Calculated properties

- K3H2Cl (P-3m1): GGA-PBEsol volume per atom 25 Å³/atom